{"formula": "hydroxylated (1̄11) face of monoclinic-phase HfO₂ bearing 2.3 terminal and 2.3 bridging OH groups per square nanometer", "case": "C atom (in C5H13O2Si; bonded to 3 H and C) of the adsorbed product of the step O-H* + Si(nPr)(OMe)3 → O-Si(nPr)(OMe)2* + MeOH, at a coverage of 0.76/nm²", "xc": "r2SCAN on r2SCAN+rVV10 geometries", "remark": "the product may have lower forms", "Bader charge of C (ground state) [e]": 0.04, "Bader charge of C (with the core hole, counting its charge) [e]": -1.09, "adsorbate's gain of Bader electrons with the core hole (which overstates the charge transfer)": 0.10}